Calculated properties

* Ba2CaCs6I12 in #148: DFT-r2SCAN volume 52.1 Å³ per atom
* HgLiPb2 in #65: DFT-r2SCAN theoretical density 10.44 g/cm^3, energy relative to competing phases 7 meV atom⁻¹, energy of cohesion 2.10 eV per atom, density of states at the Fermi energy 0.32 per eV per atom
* CuF8Ta in #14: r²SCAN+rVV10 largest atomic magnetic moment 1.17 Bohr magnetons, magnetisation μ0M 0.00 T, E(lowest non-FM order) − E(FM) -109 meV per magnetic atom
* SeTe2V3 in #194: r²SCAN+rVV10 volume 21.2 Å³ per atom
* CaO5UZn in #14: DFT-r2SCAN calculated minimum direct energy gap 2.31 eV
* Mn3O6W in #205: r²SCAN+U E_f -2.10 eV per atom
* MnO2 (manganese dioxide) in #162: DFT-r2SCAN total magnetic moment per atom 0.00 Bohr magnetons per atom
* CoF6Mn in #2: r²SCAN+U E_f -2.44 eV per atom